First-principles data

Formula, Symmetry, Case, Theory, Remark, Configurational energy relative to the ordered P4/mmm structure containing 100% unlike pairs [meV atom⁻¹]
MgTiRh₄Zn₂, P4/mmm, P4/mmm order with 33% unlike pairs, N12, doubtful: it includes the strain energy of another functional's geometry, 7.830